DFT results

| Compound | Space group | System | Functional | Remark | Result |
|---|---|---|---|---|---|
| Ru2CoNiAl4 | P4/mmm, no. 123 | neutral vacancy on the ruthenium sublattice (site 2 of 2), simulation box of 32 atoms | DFT (r2SCAN) | - | mean outward displacement of first-shell atoms from the defect site -0.063 angstrom; largest displacement of a host atom 0.063 angstrom |
| Hf5Ga6 | Cmmm, no. 65 | neutral vacancy on the hafnium sublattice (site 1 of 3), simulation box of 44 atoms | DFT (r2SCAN) | - | mean outward displacement of first-shell atoms from the defect site -0.036 angstrom; largest displacement of a host atom 0.085 angstrom |
| La3Cu4P4 | Immm, no. 71 | neutral vacancy on the lanthanum sublattice (14-fold site), simulation box of 33 atoms | DFT (r2SCAN) | - | mean outward displacement of first-shell atoms from the defect site -0.077 angstrom; largest displacement of a host atom 0.625 angstrom |
| Sc3Ru2Ir | P4/mmm | neutral Ru-on-Sc antisite (next to 4 Ir and 4 Ru), 24-atom cell | DFT (r2SCAN) | - | mean outward displacement of first-shell atoms from the defect site -0.061 angstrom; largest displacement of a host atom 0.074 angstrom |
| Hf4InTe8 | R-3m, no. 166 | neutral vacancy on the hafnium sublattice (site 1 of 2), simulation box of 26 atoms | DFT (r2SCAN) | - | mean outward displacement of first-shell atoms from the defect site -0.129 angstrom; largest displacement of a host atom 0.826 angstrom |
| Ge6SiC | P1, no. 1 | neutral vacancy on the germanium sublattice (site 1 of 6), simulation box of 32 atoms | DFT (PBEsol) | doubtful: the result may have an error that comes from the set-up or the analysis | mean outward displacement of first-shell atoms from the defect site 0.428 angstrom |
| Mg2ScZn | F-43m, no. 216 | neutral vacancy on the magnesium sublattice (next to 4 Mg and 4 Sc), simulation box of 32 atoms | DFT (r2SCAN) | - | mean outward displacement of first-shell atoms from the defect site -0.233 angstrom; largest displacement of a host atom 0.542 angstrom |
| Hf3Nb3TiC7 | Cm, no. 8 | neutral antisite niobium on the hafnium sublattice (site 3 of 3), simulation box of 42 atoms | DFT (r2SCAN) | - | mean outward displacement of first-shell atoms from the defect site -0.026 angstrom; largest displacement of a host atom 0.032 angstrom |